Compound & System & Functional & Remark & Cl 2p3/2 binding energy (referenced to the vacuum level of the adsorbate-free surface, calibrated to one measured line) [eV] \\
\hline
hydroxylated monoclinic ZrO2(-111), with 4.5 bridging OH per nm² & Cl atom (bonded to 2 F, and to O of the surface) of intact adsorbed ClF3, coverage 0.75 per nm² & r²SCAN ΔSCF on r²SCAN+rVV10 geometries & its lab check passed, but had no case like this; at best metastable, as a reacted form is lower; less sure, as electrons probably drifted into a level that the hole pulls down & 208.11 \\